First-principles data

With transition-state theory on rev-vdW-DF2//r2SCAN+rVV10, we obtain for the reaction [C4H9S]* + GaCl3 → Cl* + [C4H9S]GaCl2 at a full inhibitor layer of butanethiol (bound by BuSH → C4H9S* + ½ H2; 5.6 per nm²) on bare TiN(100) (1.78 nm² cell, gas at 10 Pa) (remark: not checked against measurements; from a constrained structure, not a true saddle; in the adsorbed product the ligand only bridges to the surface; other bonds change too; the reference layer relaxed to a lower form; the top may be a constrained point on the way into the layer; with estimated vibrations) a lg(r_net / s⁻¹) per site, competing pathways excluded, T = 150 °C of -15.8, a lg(r_net / s⁻¹) per site, competing pathways excluded, T = 250 °C of -12.9 and a lg(r_net / s⁻¹) per site, competing pathways excluded, T = 350 °C of -10.8.
With transition-state theory on ωB97M-V//r2SCAN+rVV10, we obtain for the reaction Cl* + RuO4 → RuO4Cl* (bound by one of its O in the place of that Cl) on Cl-covered α-cristobalite SiO2(101) (Cl coverage 4.9 nm⁻²) (1.63 nm² cell, gas at 10 Pa) (remark: r2SCAN+rVV10 missed its lab check on sticking probabilities; its electronic state is in doubt) a log10 kr (reverse reaction, kr in s⁻¹) at 250 °C of 5.2.
Calculations on the reaction [C6H5FN]* + MoCl5 → Cl* + [C6H5FN]MoCl4* at a full inhibitor layer of FC6H4NH2 (bound by FC6H4NH2 → C6H5NF* + ½ H2; 2.7 per nm²) on W (110), bare (1.48 nm² cell, gas at 10 Pa) with transition-state theory on optB88-vdW//r2SCAN+rVV10 (remark: not checked against measurements; each molecule is taken to wait as the bound ion; from a constrained structure, not a true saddle; with estimated vibrations) yield a log10 kr (reverse reaction, kr in s⁻¹) at 400 °C of 3.8.
With r2SCAN+rVV10, we obtain for the reaction C4H3S* + H2O → thiophene + OH* at a full inhibitor layer of thiophene (bound by thiophene → C4H3S* + ½ H2; 4.7 per nm²) on Cu (111), bare (1.48 nm² cell) (remark: this method missed its lab check on layers' densities and losses; a higher saddle may lie on the way; the reference surface relaxed to a lower form; the surface rearranged as it relaxed) a transition-state energy referenced to the reactants at infinite separation of 0.59 eV.
With optB88-vdW//r2SCAN+rVV10, we obtain for the reaction HfCl4 → HfCl3* + Cl* at a full inhibitor layer of HCOOH (bound by HCOOH + OH* → CHO2* + H2O; 6.7 per nm²) on amorphous HfO2 with 6.7 OH/nm² (1.19 nm² cell) (remark: not checked against measurements; one patch of a glass that a learned potential made; other bonds change too) an energy of the adsorbed products relative to the separated reactants of 0.24 eV.
Calculations on the reaction N-H* + Ir(acac)3 → N-Ir(acac)2* + Hacac (Ir(acac)3 = tris(acetylacetonato)iridium) on amorphous Si3N4 with 4.3 NH2 and 4.3 NH per nm² (2.33 nm² cell, gas at 10 Pa) with transition-state theory on HSE06-D3(BJ)//r2SCAN+rVV10 (remark: r2SCAN+rVV10 missed its lab check on sticking probabilities; its edge-sharing tetrahedra may be unusually reactive; one patch of a glass that a learned potential made; the slab has a lower form) yield a lg(r_net / s⁻¹) per site, competing pathways excluded, T = 150 °C of -11.3, a lg(r_net / s⁻¹) per site, competing pathways excluded, T = 250 °C of -9.8, a lg(r_net / s⁻¹) per site, competing pathways excluded, T = 350 °C of -8.8 and a lg(r_net / s⁻¹) per site, competing pathways excluded, T = 450 °C of -8.0.
With optB88-vdW//r2SCAN+rVV10, we obtain for the reaction Si-H* + Hf(NEtMe)4 → Si-NEtMe* + HfH(NEtMe)3 (Hf(NEtMe)4 = tetrakis(ethylmethylamido)hafnium) on H/Si0.5Ge0.5(100)-(2×1) (two H per dimer, one on each atom) (1.22 nm² cell) (remark: r2SCAN+rVV10 missed its lab check on barriers; a lower path may exist; crowded by its periodic images; one random arrangement of the alloy) an activation energy from the adsorbed state of 0.86 eV and a transition-state energy referenced to the reactants at infinite separation of -0.24 eV.
With transition-state theory on optB88-vdW//r2SCAN+rVV10, we obtain for the reaction MoO2Cl2 → MoO2Cl* + Cl* at a full inhibitor layer of (dimethylamino)trimethylsilane (bound by SiMe3(NMe2) → SiC5H14N* + ½ H2; 1.9 per nm²) on Ir (111), bare (1.59 nm² cell, gas at 10 Pa) (remark: not checked against measurements; from a constrained structure, not a true saddle; the inhibitors move aside, over an unknown barrier; the top may be a constrained point on the way into the layer; with estimated vibrations) an Arrhenius Ea of the reaction from the adsorbed state at 400 °C of 0.64 eV, a log10 k_fwd (k_fwd in s⁻¹, adsorbed reactant) at 400 °C of 8.8, a log10 kr (reverse reaction, kr in s⁻¹) at 400 °C of 5.8 and a log10 of the one-way (forward) rate per site in s⁻¹ at 400 °C, with no reverse reaction of 0.5.